Simulation summary

| Formula | Space group | Functional | Formation energy per atom [eV atom⁻¹] |
|---|---|---|---|
| C2I2Ir2La3 | Immm, no. 71 | r2SCAN+rVV10 | -0.94 |